{"compound": "tetragonal RbYHf2O6", "space_group": "P4/mmm", "method": "r2SCAN+rVV10", "E_f [eV/atom]": -3.4}
{"compound": "Co2Pt5Cu2", "space_group": "P-3m1", "method": "r2SCAN", "E_f [eV/atom]": -0.1}
{"compound": "Zr3Sn2N2", "space_group": "R-3m", "method": "r2SCAN", "E_f [eV/atom]": -1.2}
{"compound": "Sc2OSe2", "space_group": "C2/m", "method": "r2SCAN", "E_f [eV/atom]": -2.6}
{"compound": "YRh3Sn2", "space_group": "P6/mmm", "method": "r2SCAN", "E_f [eV/atom]": -0.6}
{"compound": "monoclinic HgInGaSe2S2", "space_group": "C2", "method": "r2SCAN", "E_f [eV/atom]": -0.6}
{"compound": "Ir2PbSn3Ge2", "space_group": "P21", "method": "r2SCAN", "E_f [eV/atom]": -0.1}
{"compound": "tetragonal MnAl2Si", "space_group": "P4/nmm", "method": "r2SCAN", "E_f [eV/atom]": -0.1}
{"compound": "triclinic La2MgScSiN5", "space_group": "P-1", "method": "r2SCAN+rVV10", "E_f [eV/atom]": -1.6}
{"compound": "Pt2Zn", "space_group": "Pmma", "method": "r2SCAN", "E_f [eV/atom]": -0.4}
{"compound": "orthorhombic Hf2V2WO12", "space_group": "Pbcn", "method": "r2SCAN", "E_f [eV/atom]": -2.9}
{"compound": "cubic Ta6Ni8Be15", "space_group": "Fm-3m", "method": "r2SCAN", "E_f [eV/atom]": -0.4}